Computed values

| Crystal | Symmetry | System | Method | Result |
|---|---|---|---|---|
| Al3Sc | Pm-3m | randomly placed Mg atoms on Al sites, 5.8 per 100 lattice sites, or 8% of the Al sites | DFT-PBEsol | shortest Mg–Mg distance 2.92 Å; minimum Mg–Sc nearest-neighbor distance 2.90 Å; minimum Mg–Al nearest-neighbor distance 2.88 Å; shortest Sc–Sc distance 3.93 Å; minimum Sc–Al nearest-neighbor distance 2.80 Å; shortest Al–Al distance 2.83 Å |
| Ta | Im-3m | randomly placed Mg atoms on Ta sites, 12.0 per 100 lattice sites | DFT-PBEsol | shortest Mg–Mg distance 2.79 Å; minimum Mg–Ta nearest-neighbor distance 2.81 Å; shortest Ta–Ta distance 2.67 Å |